Calculated properties

Within PET-OMat-S+D3(BJ) (machine-learned potential), Sn5C4Ge [I-4] is found to have a Voigt–Reuss–Hill shear modulus of 67.14 GPa, a Young's modulus (Voigt–Reuss–Hill average) of 164.8 GPa, a single-crystal elastic constant C11 of 175.7 GPa, a single-crystal elastic constant C12 of 54.97 GPa, a single-crystal elastic constant C13 of 71.31 GPa and a single-crystal elastic constant C33 of 160.5 GPa.